Simulation summary

FrO3Sb (P-1, no. 2), neutral missing O atom (v_O), supercell size: 30 atoms, reference: pure elements; DFT-HSE06; defect formation enthalpy ΔHf: 3.53 eV
Ba2BiNbO6 (I4/m, no. 87), neutral missing O atom (v_O) (4-fold site), 40 atoms per supercell; DFT-r2SCAN; mean radial shift ⟨Δr⟩ of the defect's first neighbours (negative if inward): -0.134 Å; maximum host-atom displacement: 0.479 Å
CdHgMg2Se4 (I-42m, no. 121), Sb dopant on a Mg site (Sb_Mg), 25% Sb doping; DFT-HSE06 (remark: doubtful: the cells may differ in a second way, such as a distortion that only some of them made, so their differences needn't come from the stated change); computed largest eigenvalue gap in the neighborhood of the Fermi level: 0.745 eV
Br2ORb4(001) surface (I4/mmm, no. 139), 8.5 Å slab; DFT (LDA); specific surface energy: 0.14 J m⁻²
NiSc, (110) film, ~9 Å thick; DFT-PBEsol; DOS within ~0.2 eV of EF: 0.647 states/eV per atom
AuBa2Sr6 (Fm-3m, no. 225); DFT-PBEsol; mean atomic volume: 50.1 Å^3/atom
Au5Ba2Br10Rb13 (P1, no. 1), dopants close together; DFT-r2SCAN; closest separation of the Ba atom pair: 4.779 Å
Ga3InN4(100) surface (I-42m, no. 121), 11.6 Å slab; DFT-HSE06; specific surface energy: 2.28 J m⁻²
GaAlB2P4 (Cm); DFT-PBEsol (remark: without LO-TO splitting); ω_max(Γ): 718 cm⁻¹
Mn2SbTi (Fm-3m, no. 225); DFT-PBEsol; mean atomic volume: 13.5 Å^3/atom
AuCaSeTe2Y (Cmcm, no. 63), Hg dopant on an Au site (Hg_Au), sublattice concentration 1/6; DFT-r2SCAN; computed largest eigenvalue gap in the neighborhood of the Fermi level: 0.715 eV; computed HOMO-LUMO gap: 0.000 eV
TeZn (P6422, no. 181), Fe dopant on a Zn site (Fe_Zn), sublattice concentration 1/12; DFT-HSE06; lattice constant a: 4.313 Å; unit cell dimension c: 9.739 Å; average distance from the dopant site to its 4 nearest neighbors: 2.713 Å; relative change in mean atomic volume: 0.189 %
TiMnIrGe (F-43m), (110) surface, 4.2 Å film; DFT-r2SCAN (remark: doubtful); magnetization M: 0.59 Bohr magnetons per atom
Si2TiZr(100) surface (Pmn21, no. 31), 7.4 Å slab; DFT-PBEsol; mean NN distance: 2.488 Å; z_max − z_min of the slab's atomic positions: 5.705 Å; closest atom–atom distance: 2.374 Å
Pb4S4SnTe(11-20) surface (R3m, no. 160), 8.5 Å slab; HSE03 (remark: doubtful: the cells may differ in a second way, such as a distortion that only some of them made, so their differences needn't come from the stated change); computed smallest direct gap: 1.499 eV
BCo2Ni (C2, no. 5); DFT-HSE06; DOS within ~0.4 eV of EF: 0.249 states/eV per atom; spin polarization P close to the Fermi level: -17.37 %; largest single-site spin moment (m_max): 2.058 μ_B
AlCl4Cs(100) surface (Pnma, no. 62), 17.5 Å slab; DFT-HSE06; computed Eg: 6.62 eV
CdCu2SnTe4 (I-42m, no. 121), S dopant on a Te site (S_Te), 12.5% S doping; revPBE0 (remark: doubtful); computed largest eigenvalue gap in the neighborhood of the Fermi level: 1.138 eV
AsErPPd (P4/nmm, no. 129); PBEsol+SOC; DOS within ~0.2 eV of EF: 1.846 states/eV per atom; largest single-site spin moment (m_max): 2.391 μ_B; largest absolute orbital contribution to an atom's magnetic moment: 3.232 μ_B
BiCa2Pd2(100) surface (P4/mbm, no. 127), 11.6 Å slab; DFT-HSE06 (remark: doubtful: it includes the strain energy of another functional's geometry); specific surface energy: 0.77 J m⁻²
CoNi2Si10Ti2 (R-3m, no. 166), neutral missing Si atom (v_Si) (next to 3 Ni, 6 Si and 1 Ti), 45 atoms per supercell; DFT-r2SCAN; mean radial shift ⟨Δr⟩ of the defect's first neighbours (negative if inward): -0.035 Å; maximum host-atom displacement: 0.166 Å
Co2HfSi2 (Fmmm, no. 69); N12; mean atomic volume: 13.0 Å^3/atom
HfGaAl (P4/nmm), (001) surface, 7.0 Å film; r2SCAN+D3(BJ)-ATM; DOS within ~0.2 eV of EF: 0.801 states/eV per atom
BaIr2Sn2 (Cmme, no. 67), Ga dopant on a Sn site (Ga_Sn) (4-fold site), sublattice concentration 1/12; vdW-DF-cx (remark: doubtful: it includes the strain energy of another functional's geometry); substitutional energy: -0.02 eV